{"compound": "•Ge≡Ge3 defect near the GeO2/Ge(001) interface", "system": "1.5 Å into the Ge from interface 2, total charge -1, reaction: Ge-H → bare Ge + H in a nearby bond", "method": "r²SCAN", "remark": "one path at one site in one model; the bonds that change differ from those named; the products have a lower arrangement; not checked against measurements", "back-reaction barrier, Eb,rev [eV]": 0.31}
{"compound": "adsorbate-free Si(001)-(2×1) strained biaxially by +1.5% in the surface plane", "system": "reaction Ga (second layer) + Si (top layer) → Ga (top layer) + Si (second layer) (direct exchange between the top two layers; the two bonded atoms swap places directly, with no adatom or vacancy to help), 2.44 nm² slab cell", "method": "rev-vdW-DF2//r²SCAN+rVV10", "remark": "not checked against measurements; a bare dimer is flat rather than buckled in some state; on this stretched face a flat dimer may be lower", "E_rev‡, largest minimum-to-saddle rise [eV]": 1.66}
{"compound": "Ge(100)-(2×1), with one H on each dimer atom", "system": "etch step (*Ge)GeF3 + HF(g) + NH3(g) → *GeH + GeF4(g) + NH3(g) (HF breaking the last Ge-Ge back bond, with NH3 as the proton's relay; once the site has reacted with 2 HF), 1.28 nm² cell", "method": "RPBE//r²SCAN+rVV10", "remark": "r2SCAN+rVV10 missed its lab check on barriers; a higher saddle may lie on the way; may include the relief of strain in an etched pit; the saddle covers only part of the step", "reverse activation energy relative to the adsorbed products [eV]": 0.45}
{"compound": "(110)-oriented InP with a clean surface", "system": "etch step *InCl2 + Cl2(g) → *InCl2-Cl + Cl (on 1 P), where Cl is shared with In (Cl2 splitting its Cl-Cl bond; once the site has reacted with 2 Cl2), lateral cell area of 1.47 nm²", "method": "HSE06-D3(BJ)//r²SCAN+rVV10", "remark": "not checked against measurements; a barrierless path may exist; a higher saddle may lie on the way; a lower path may exist; the reference surface relaxed to a lower form; the saddle covers only a later part of the step; the saddle covers only part of the step", "transition-state energy relative to the final state, ETS − EFS [eV]": 0.15}
{"compound": "hydroxylated β-Ga2O3(010), with 5.8 terminal OH and 5.8 bridging OH per nm²", "system": "etch step *Ga + *OH + HI(g) → *Ga-I + H2O(g) (HI turning OH into H2O), 1.37 nm² cell", "method": "RPBE//r²SCAN+rVV10", "remark": "not checked against measurements; a barrierless path may exist; a higher saddle may lie on the way; the saddle covers only a later part of the step; the saddle covers only part of the step", "reverse activation energy relative to the adsorbed products [eV]": 0.12}
{"compound": "a Si dangling bond (backed by two O and one Si) near the interface of SiO2 on Si(001) (model 2)", "system": "0.9 Å into the amorphous SiO2 from interface 1, total charge 0, reaction: Si-F → bare Si + F in a nearby bond", "method": "RPBE", "remark": "one path at one site in one model; a route with other bond changes is lower; the end is hardly a minimum; the climb out of an intermediate well exceeds this barrier; more than one step, with one saddle converged; not checked against measurements", "back-reaction barrier, Eb,rev [eV]": 0.05}
{"compound": "α-quartz SiO2(10-10) surface with 7.6 vicinal Si-OH groups per nm²", "system": "etch step (*O)3Si(OH) + HF(g) + NH3(g) → (*O)3SiF + H2O(g) + NH3(g) (HF replacing OH, with NH3 as the proton's relay), periodic slab with a lateral area of 1.31 nm²", "method": "HSE06-D3(BJ)//r²SCAN+rVV10", "remark": "r2SCAN+rVV10 missed its lab check on barriers; a higher saddle may lie on the way; the saddle covers only a later part of the step; the saddle covers only part of the step", "reverse activation energy relative to the adsorbed products [eV]": 0.72}
{"compound": "unsaturated bond on a Si atom bonded to three O atoms, close to the interface of SiO2 on Si0.75Ge0.25(001) strained to match Si", "system": "3.6 Å into the amorphous SiO2 from interface 2, total charge 0, reaction: Si• + H2O → Si-OH + H", "method": "LC-ωPBE", "remark": "one path at one site in one model; the bonds that change differ from those named; the released atom ends up bonded, not free; not checked against measurements", "back-reaction barrier, Eb,rev [eV]": 2.23}
{"compound": "Si(100) 2×1 with both atoms of every dimer bearing one Cl", "system": "etch step Cl(g) → Cl (on its neighbour Si), with the surface's Si-Si parted (the first reaction of Cl• near the C-Si back bond of (*Si)2CCl2; once the site has reacted with 1 Cl2; C in place of the reacting Si atom), lateral cell area of 1.18 nm²", "method": "r²SCAN+rVV10", "remark": "this method missed its lab check on barriers; a lower path may exist; another bond may react more easily; includes the strain of a crowded layer; its electronic state is in doubt; semilocal DFT tends to lower or remove radicals' barriers; the etchant has already bound at the start; the path was followed in a higher electronic state; the saddle covers only part of the step; the saddle may be that of another motion", "transition-state energy relative to the final state, ETS − EFS [eV]": 1.40}
{"compound": "clean (110) face of InP", "system": "reaction Al (adatom) + In (top layer) → Al (top layer) + In (adatom) (an adatom's exchange into the top layer), 1.47 nm² slab cell", "method": "HSE06-D3(BJ)//r²SCAN+rVV10", "remark": "not checked against measurements", "E_rev‡, largest minimum-to-saddle rise [eV]": 1.80}
{"compound": "a Ge dangling bond (backed by two Si and one Ge) near the interface of SiO2 on relaxed Si0.5Ge0.5(001)", "system": "1.4 Å into the Si0.5Ge0.5 from interface 1, total charge 0, reaction: Ge-Cl + H2O → Ge-OH + HCl", "method": "HISS", "remark": "one path at one site in one model; the climb out of an intermediate well exceeds this barrier; more than one step, with one saddle converged; not checked against measurements", "back-reaction barrier, Eb,rev [eV]": 0.07}
{"compound": "In dangling bond with two P and one O back bonds near the interface between Al2O3 and In-terminated InP(001)", "system": "0.4 Å into the InP from interface 2, the lower cation-terminated (001) face of InP against Al2O3, total charge 0, reaction: In-H → H in one of that atom's back bonds", "method": "HISS", "remark": "one path at one site in one model; the bonds that change differ from those named; the products have a lower arrangement; not checked against measurements", "back-reaction barrier, Eb,rev [eV]": 0.85, "ΔE_rxn [eV]": 0.47}
{"compound": "an As dangling bond (backed by two Ga and one In) near the interface of Al2O3 on In0.5Ga0.5As(110)", "system": "1.0 Å into the In0.5Ga0.5As from interface 1, the upper (110) face of In0.5Ga0.5As against Al2O3, total charge 0, reaction: As• + NH3 → As-NH2 + H", "method": "LC-ωPBE", "remark": "one path at one site in one model; the released atom ends up bonded, not free; an end point may not be fully relaxed; more than one step, with one saddle converged; not checked against measurements", "back-reaction barrier, Eb,rev [eV]": 1.16}
{"compound": "a Si dangling bond (backed by three Si) near the interface of HfSiO4 on Si(001)", "system": "0.6 Å into the Si from interface 1, the upper (001) face of Si against HfSiO4, total charge +1, reaction: Si-H → bare Si + H in a nearby bond", "method": "r²SCAN", "remark": "one path at one site in one model; the same calculation in HSE06 missed its lab check", "back-reaction barrier, Eb,rev [eV]": 0.88}
{"compound": "an O vacancy near the interface of amorphous Al2O3 on amorphous SiO2", "system": "6.1 Å into the amorphous SiO2 from interface 1, total charge 0, reaction: among the atoms of Si-Si + HF, a step that breaks F-H and forms Si-H and Si-F", "method": "HSE06", "remark": "one path at one site in one model; a more direct path may be much lower; may include a change elsewhere in the stack; not checked against measurements", "back-reaction barrier, Eb,rev [eV]": 4.21}
{"compound": "O vacancy near the interface of SiO2 on 4H-SiC, polar (0001)/(000-1) faces", "system": "3.5 Å into the amorphous SiO2 from interface 1, the Si face, (0001), of 4H-SiC against SiO2, total charge +1, reaction: Si-H-Si → Si-Si + H on a nearby anion", "method": "r²SCAN", "remark": "one path at one site in one model; the products have a lower arrangement; not checked against measurements", "back-reaction barrier, Eb,rev [eV]": 1.51, "ΔE_rxn [eV]": 1.02}
{"compound": "(111)-oriented Cu2O with a clean surface", "system": "etch step COF2(g) → COF (on 1 Cu and 1 O) + F (on 2 Cu), with the surface's Cu-Cu formed, and Cu-Cu, Cu-Cu, Cu-O and Cu-O parted (COF2 breaking its C-F bond), lateral cell area of 1.24 nm²", "method": "HSE06-D3(BJ)//r²SCAN+rVV10", "remark": "not checked against measurements; the path starts from an adduct; the reference surface relaxed to a lower form; the saddle covers only a later part of the step; the saddle covers only part of the step; the surface is metastable, as it has a lower form", "transition-state energy relative to the final state, ETS − EFS [eV]": 0.68}
{"compound": "otherwise bare GaN(10-10) surface under −1.5% biaxial strain", "system": "reaction NH3(g) + CH3* → NH2* + CH4(g) (exchange with a surface group; the molecule's H atom bonds to the surface group's C atom, and the rest of the molecule stays on the surface) at a surface Ga atom, neighbouring N site occupied by H, cell area 1.28 nm²", "method": "r²SCAN+rVV10", "remark": "not checked against measurements; a higher saddle may lie on the way; the barrier may be largely the molecule's release from another site; the saddle covers only a later part of the step; the saddle covers only part of the step", "reverse activation energy from the adsorbed products [eV]": 0.54}
{"compound": "O vacancy near the interface of SiO2 on the polar faces of GaN", "system": "3.0 Å into the amorphous SiO2 from interface 1, the Ga face, (0001), of GaN against SiO2, total charge +1, reaction: Si-H-Si → Si-Si + H on a nearby anion", "method": "r²SCAN", "remark": "one path at one site in one model; the products have a lower arrangement; not checked against measurements", "back-reaction barrier, Eb,rev [eV]": 1.59, "ΔE_rxn [eV]": 0.65}
{"compound": "bare zinc-blende ZnS(110)", "system": "etch step HF(g) → F (on 1 Zn) + H (on 1 S), with the surface's Zn-S parted (HF splitting its H-F bond, starting over Zn and S), lateral cell area of 1.22 nm²", "method": "RPBE//r²SCAN+rVV10", "remark": "not checked against measurements; the product is barely a minimum", "transition-state energy relative to the final state, ETS − EFS [eV]": 0.01}
{"compound": "near-interfacial oxygen vacancy in the HfO2/Si(001) system", "system": "6.5 Å into the amorphous HfO2 from interface 1, the upper (001) face of Si against HfO2, total charge 0, reaction: the O vacancy + H2 → 2 H on its cations", "method": "RPBE", "remark": "one path at one site in one model; the H2 is bound to the site; a doubtful saddle; no saddle lies above both ends; not checked against measurements", "back-reaction barrier, Eb,rev [eV]": 1.77}
{"compound": "V_N near the Al2SiO5/GaN(0001) interface", "system": "6.2 Å into the GaN from interface 2, the N face, (000-1), of GaN against Al2SiO5, total charge +1, reaction: the N vacancy + H2 → 2 H on its cations", "method": "r²SCAN", "remark": "one path at one site in one model; the H2 is bound to the site; a doubtful saddle; no saddle lies above both ends; not checked against measurements", "back-reaction barrier, Eb,rev [eV]": 1.97}
{"compound": "chlorinated monoclinic HfO2(-111), with 9.2 Cl per nm²", "system": "ligand transfer Cl* + Hdmae → dmae* + HCl (dmae = 2-dimethylaminoethoxide), which hands dmae to a top Hf atom (originally bonded to 4 O and 3 Cl), 1.31 nm² cell", "method": "rev-vdW-DF2//r²SCAN+rVV10", "remark": "r2SCAN+rVV10 missed its lab check on barriers; a far lower form of the product probably exists; a lower path may exist; includes the strain of a crowded layer", "reverse activation energy from the adsorbed products [eV]": 1.37}
{"compound": "clean Ge(001)-2×1", "system": "reaction SiH3CH3(g) → SiH2CH3* + H* (dissociative adsorption; SiH2CH3 goes to the Ge atom and H to the B atom) at the two atoms of one dimer (bare Ge and bare B), 2.56 nm² cell", "method": "rev-vdW-DF2//r²SCAN+rVV10", "remark": "r2SCAN+rVV10 missed its lab check on barriers; a barrierless path may exist; a higher saddle may lie on the way; a lower path may exist; the saddle covers only a later part of the step; the saddle covers only part of the step; the saddle may be that of another motion", "reverse barrier height Eb,rev [eV]": 1.06}